{"formula": "TiSi2", "sg": "Cmcm", "case": "interstitial N next to a vacancy of Si, vacancy on the 4c Si site whose nearest neighbor is Si at 2.51 Å, in a hole beside the vacant site", "xc": "RPBE", "remark": "not checked against measurements", "formation energy above that of the most favorable N site, at the Ti-rich extreme where the formation energy of a native defect falls to zero [eV]": 0.22, "formation energy above that of the most favorable N site, at the Si-rich extreme where the formation energy of a native defect falls to zero [eV]": 1.56, "ΔE_f relative to the most stable N site (midpoint chemical potentials) [eV]": 0.22}
{"formula": "Al3Hf", "sg": "I4/mmm, no. 139", "case": "nearest-neighbor V_Al–N_i pair, vacancy on the 4d Al site, in a hole beside the vacant site, D022 structure", "xc": "r²SCAN", "remark": "not checked against measurements", "formation energy above that of the most favorable N site, at the Al-rich extreme where the formation energy of a native defect falls to zero [eV]": 2.01, "formation energy above that of the most favorable N site, at the Hf-rich extreme where the formation energy of a native defect falls to zero [eV]": 1.20, "ΔE_f relative to the most stable N site (midpoint chemical potentials) [eV]": 1.61}
{"formula": "Al8Mo3", "sg": "C2/m", "case": "interstitial N next to a vacancy of Mo, vacancy on the 2a Mo site, cell with β = 101°", "xc": "RPBE", "remark": "not checked against measurements", "formation energy above that of the most favorable N site, at the Al-rich extreme where the formation energy of a native defect falls to zero [eV]": 0.11, "formation energy above that of the most favorable N site, at the Mo-rich extreme where the formation energy of a native defect falls to zero [eV]": 2.24, "ΔE_f relative to the most stable N site (midpoint chemical potentials) [eV]": 1.06}